Computed values

Formula, Space group, Case, Theory, Remark, net spin within the atom's Voronoi cell [electrons]
HfZrO4, Pc, "La on Hf's site next to W on Hf's site, polar orthorhombic phase, Hf and Zr in alternate (001) planes, charge -1, spin 1, about C1 symmetry, nucleus: Zr with 7 O at 2.01 to 2.34 Å, 3.44 Å from the atom with the most spin", DD-PBE0 on HSE06 geometries, -, 0.014
germanium, -, "substitutional Ru, at the measured lattice, charge -1, spin 1/2, about C3v symmetry, nucleus: Ge with 4 Ge at 2.45 Å, 6.23 Å from the atom with the most spin, mean of 3 alike", PBEsol on HSE06 geometries, sensitive to the k-mesh, 0.020
HfSiO4, I41/amd, "Al on Si's site next to Al on Si's site, charge -1, spin 1/2, about Cs symmetry, nucleus: Hf with 8 O at 2.07 to 2.32 Å, 2.19 Å from the atom with the most spin", PBEsol on HSE06 geometries, this charge is never the stable one, -0.009
monoclinic hafnium oxide, "P2_1/c, No. 14", "Br dopant on an O site, charge 0, spin 1/2, on the O site with 3 Hf at a mean 2.08 Å, about C1 symmetry, nucleus: Hf with 7 O at 2.05 to 2.26 Å, 5.48 Å from the atom with the most spin", r2SCAN on HSE06 geometries, -, 0.006